Computed values

| crystal | space group | system | functional | remark | result |
|---|---|---|---|---|---|
| tetragonal Sc₁₂TiIn₃ | P4/mmm, no. 123 | substitutional magnesium impurity at the indium site (Mg_In) (site 1 of 2), 1 out of 6 | r2SCAN+SOC | - | density of electronic states g(E) within roughly 0.4 eV on either side of the Fermi level 1.335 states/eV per atom |
| A15 Mo₃Ge | - | substitutional cobalt impurity at the germanium site (Co_Ge), with 25% cobalt | DFT-LDA | - | density of electronic states g(E) within roughly 0.4 eV on either side of the Fermi level 0.717 states/eV per atom; spin polarization ratio near the Fermi energy -6.15 %; total magnetic moment per cell 0.495 μB; maximum site-projected spin moment 0.400 μB |
| BaCoGa6 | P4/mmm | Zn substituting for Ga (next to 5 Ga), 4.17% Zn | HSE06 hybrid DFT | - | density of electronic states g(E) within roughly 0.4 eV on either side of the Fermi level 0.348 states/eV per atom |
| monoclinic Sr₂Ca₂Au | C2/m, no. 12 | neutral calcium vacancy (V_Ca) (site 2 of 2), cell size N_atoms = 30 | DFT (PBEsol) | doubtful: a label or description may not fit the structure that was computed | density of electronic states g(E) within roughly 0.4 eV on either side of the Fermi level 1.012 states/eV per atom |
| hexagonal Ta₄VN₅ | P-6m2, no. 187 | neutral tantalum vacancy (Vac_Ta) (site 2 of 2), cell size N_atoms = 40 | HSE06 hybrid DFT | - | density of electronic states g(E) within roughly 0.4 eV on either side of the Fermi level 0.088 states/eV per atom; spin polarization ratio near the Fermi energy 26.73 %; total magnetic moment per cell 1.175 μB; maximum site-projected spin moment 1.207 μB |
| tetragonal Nb₂CrMn | P4/mmm, no. 123 | neutral chromium-on-niobium antisite (Cr_Nb), cell size N_atoms = 32 | DFT (PBEsol) | - | density of electronic states g(E) within roughly 0.4 eV on either side of the Fermi level 0.719 states/eV per atom |
| orthorhombic ScGe₃ | Cmcm, no. 63 | neutral germanium-on-scandium antisite (Ge_Sc), cell size N_atoms = 32 | DFT-LDA | - | density of electronic states g(E) within roughly 0.4 eV on either side of the Fermi level 0.374 states/eV per atom |
| Ta3Sn | Pm-3n | Cd substituting for Sn, 12.5% Cd | HSE06 hybrid DFT | - | density of electronic states g(E) within roughly 0.4 eV on either side of the Fermi level 0.796 states/eV per atom |
| TiRh3 | Pm-3m | - | vdW-DF3-opt1 | - | density of electronic states g(E) within roughly 0.4 eV on either side of the Fermi level 0.914 states/eV per atom |
| rhombohedral CaCu₃S₃ | R-3, no. 148 | neutral interstitial sulfur (Sᵢ), cell size N_atoms = 28 | HSE06 hybrid DFT | - | density of electronic states g(E) within roughly 0.4 eV on either side of the Fermi level 0.382 states/eV per atom |
| Pd6CuIn5 | C2/m | neutral In vacancy (site 1 of 3), 24-atom cell | r2SCAN+SOC | - | density of electronic states g(E) within roughly 0.4 eV on either side of the Fermi level 0.367 states/eV per atom |
| orthorhombic Nb₂Mo₂O₉N | Imma, no. 74 | two widely spaced dopants | DFT (PBEsol) | - | density of electronic states g(E) within roughly 0.4 eV on either side of the Fermi level 0.186 states/eV per atom; pair interaction energy E_int (negative values indicate attraction) -0.136 eV |
| tetragonal Pt₄InP | P4/mmm, no. 123 | neutral indium vacancy (V_In), cell size N_atoms = 24 | DFT-LDA | - | density of electronic states g(E) within roughly 0.4 eV on either side of the Fermi level 0.378 states/eV per atom |
| tetragonal MnPd₆Ni | P4/mmm, no. 123 | substitutional iron impurity at the nickel site (Fe_Ni), 1 out of 4 | DFT-LDA | - | density of electronic states g(E) within roughly 0.4 eV on either side of the Fermi level 1.300 states/eV per atom; spin polarization ratio near the Fermi energy -14.30 %; total magnetic moment per cell 26.08 μB; maximum site-projected spin moment 3.835 μB |
| monoclinic LaPdAl₁₁ | C2/m, no. 12 | substitutional nickel impurity at the palladium site (Ni_Pd), 1 out of 4 | DFT (PBEsol) | - | density of electronic states g(E) within roughly 0.4 eV on either side of the Fermi level 0.443 states/eV per atom |
| tetragonal ZrIr₂In | P4/mmm, no. 123 | substitutional hafnium impurity at the zirconium site (Hf_Zr), 1 out of 8 | DFT (PBEsol) | - | density of electronic states g(E) within roughly 0.4 eV on either side of the Fermi level 0.383 states/eV per atom |